Calculated properties

[ωB97M-V//r²SCAN+rVV10] α-cristobalite SiO2(101) with 4.9 single silanols per nm², reaction La-O-H* + Hf(NMe2)4 → La-O-Hf(NMe2)3* + HNMe2 (next cycle's ligand exchange; following O-H* + LaCp3 → O-La(C5H5)2* + CpH and then O-La(C5H5)2* + H2O → O-La(C5H5)(OH)* + CpH and then O-La(C5H5)(OH)* + H2O → O-La(OH)2* + CpH; the grafted La is bonded to two O and two OH of the surface), 1.63 nm² cell (remark: not checked against measurements; other bonds change too): ΔE_ads before reaction (negative if bound) = -2.72 eV
[HSE06-D3(BJ)//r²SCAN+rVV10] amorphous InGaZnO4 with 6.9 OH per nm², reaction O-[C3H9Si]* + Ru(EtCp)2 → O-Ru(EtCp)* + [C3H9Si]EtCp (Ru(EtCp)2 = bis(ethylcyclopentadienyl)ruthenium) at a full inhibitor layer of (dimethylamino)trimethylsilane (bound by SiMe3(NMe2) + H* → SiC3H9* + C2H7N; 3.4 per nm²), 1.16 nm² cell (remark: not checked against measurements; crowded by its periodic images; from a constrained structure, not a true saddle; one patch of a glass that a learned potential made; the slab has a lower form): surface reaction barrier starting from the adsorbed state = 6.69 eV